Simulation summary

tetragonal MgSc2Ge2 (No. 127), (101) surface plane, 12.0 Å film / DFT-r2SCAN / work function φ 3.51 eV
cubic CaYPt2 (No. 225), (110) surface plane, 12.1 Å film / DFT-HSE06 / work function φ 3.02 eV